Calculated properties

Compound, Symmetry, Functional, Result
PtRhMo2, "Pmm2, no. 25", DFT (r2SCAN), worst-axis ρ0λ 12.6 ×10⁻¹⁶ Ω m²
IrRh3Y2, "R-3m, no. 166", DFT (r2SCAN), worst-axis ρ0λ 18.8 ×10⁻¹⁶ Ω m²
In3AuLa, "I4mm, no. 107", DFT (r2SCAN), worst-axis ρ0λ 53.1 ×10⁻¹⁶ Ω m²
YSr2Se3, "P-3m1, no. 164", r2SCAN+rVV10, worst-axis ρ0λ 137 ×10⁻¹⁶ Ω m²
Pd2Ba2Sb, "C2/c, no. 15", r2SCAN+rVV10, worst-axis ρ0λ 80.4 ×10⁻¹⁶ Ω m²
Pd4La2Si3P, "P4mm, no. 99", DFT (r2SCAN), worst-axis ρ0λ 16.4 ×10⁻¹⁶ Ω m²
YMg2Au2Zn2, R-3m, DFT (r2SCAN), worst-axis ρ0λ 19.5 ×10⁻¹⁶ Ω m²
AlPt2O6, "Pnnm, no. 58", DFT (r2SCAN), worst-axis ρ0λ 38.7 ×10⁻¹⁶ Ω m²; transport spin polarisation -100 %